DFT results

L12 trinickel aluminide / EAM (force field) / mean atomic volume: 12.1 Å³/atom